First-principles data

[r2SCAN] trigonal SrIrSbO6 in P-31c, No. 163: net magnetization = 0.0 Bohr magnetons per atom